Simulation summary

| Formula | Functional | Result |
|---|---|---|
| orthorhombic ScSi(001) on a cubic RbHgF3(110) substrate, lattice match 2 | r²SCAN+rVV10 | shortest distance across 1.80 Å; interface dipole -1.52 eV |
| cubic CoAl(110) on a hexagonal GaS(0001) substrate | r²SCAN+rVV10 | shortest distance across 2.15 Å; interface dipole 0.490 eV |
| tetragonal Ti5Te4(100) on a pyrite-type RuTe2(110) substrate | r²SCAN+rVV10 | shortest distance across 2.16 Å; interface dipole -0.859 eV |
| I4/m Ti5Se4(110) on P-4m2 AlInAs2(100) [zincblende (110)] | r²SCAN+rVV10 | shortest distance across 2.60 Å; interface dipole -0.956 eV |
| Pa-3 PdAs2(110) on P4/nmm LaOF(100), fit 4 | r²SCAN+rVV10 | shortest distance across 2.20 Å; interface dipole 1.84 eV |
| tetragonal WSi2(001) on a tetragonal SrO2(001) substrate | r²SCAN+rVV10 | shortest distance across 1.54 Å; interface dipole -0.497 eV |
| P4/nmm TaMoN(001) on F-43m GaP(110) | r²SCAN+rVV10 | shortest distance across 2.65 Å; interface dipole -2.37 eV |
| Pmmn RuB2(110) on P-3m1 CaZn2As2(10-11) | r²SCAN+rVV10 | shortest distance across 2.26 Å; interface dipole 2.18 eV |
| fcc Pt(100) on a NaCl-type LiH(100) substrate | r²SCAN+rVV10 | shortest distance across 1.66 Å; interface dipole 4.14 eV |
| tetragonal W2B(001) on a chalcopyrite MgGeP2(001) substrate | r²SCAN+rVV10 | shortest distance across 2.43 Å |
| cubic LaSe(100) on a cubic InAs(100) substrate | r²SCAN+rVV10 | shortest distance across 3.15 Å; interface dipole -1.47 eV |
| cubic CoSi(110) on a cubic BaF2(110) substrate | r²SCAN+rVV10 | shortest distance across 1.80 Å; interface dipole 2.72 eV |
| orthorhombic BaPd(010) on a SiC(110) (F-43m) substrate | r²SCAN+rVV10 | shortest distance across 2.51 Å; interface dipole -2.56 eV |
| Fm-3m PtIn2(110) on R32 Ni3S2(01-12), fit 4 | r²SCAN+rVV10 | shortest distance across 2.37 Å; contact potential -0.189 eV |
| orthorhombic CrB(010) on a rhombohedral KPrTe2(10-11) substrate, lattice match 2 | r²SCAN+rVV10 | shortest distance across 2.56 Å; interface dipole 0.877 eV |
| cubic YB12(100) on a cubic ZnS(100) substrate, lattice match 2 | r²SCAN+rVV10 | shortest distance across 2.22 Å; interface dipole -0.775 eV |
| cubic VN(100) on a B1 KI(110) substrate | r²SCAN+rVV10 | shortest distance across 2.92 Å; interface dipole 0.449 eV |
| tetragonal TiAl(110) on a rock-salt MgO(100) substrate | r²SCAN+rVV10 | shortest distance across 2.14 Å; interface dipole 1.82 eV |
| Pm-3m YPd3(110) on Fm-3m Mg2Ge(110), fit 3 | r²SCAN+rVV10 | shortest distance across 2.37 Å; interface dipole 0.558 eV |
| marcasite-type CuSe2(001) on a zircon-type YVO4(110) substrate | r²SCAN+rVV10 | shortest distance across 1.98 Å; interface dipole -0.0290 eV |
| cubic TiIr3(110) on a rhombohedral GeSb2Te4(0001) substrate | r²SCAN+rVV10 | shortest distance across 2.64 Å; interface dipole 0.454 eV |
| tetragonal W5Si3(110) on a rhombohedral Al2O3(01-12) substrate, lattice match 2 | r²SCAN+rVV10 | shortest distance across 1.85 Å; interface dipole 0.834 eV |
| cubic TbHg(100) on a tetragonal InGaAs2(001) [zincblende (100)] substrate | r²SCAN+rVV10 | shortest distance across 2.76 Å; interface dipole -0.895 eV |
| face-centered cubic Ag(100) on a cubic CsH(100) substrate | r²SCAN+rVV10 | shortest distance across 1.92 Å; interface dipole 3.62 eV |